DFT results

Compound, Space group, measured, Theory, Density [g/cm³], Cohesive energy (E_coh) [eV/atom], D(E_F) [per eV per atom]
Co9S8, Fm-3m, "density 5.22 g/cm³ (cobalt pentlandite, from X-ray cell, natural mineral), cohesive energy 4.23 eV per atom", r2SCAN, 5.70, 4.32, 0.30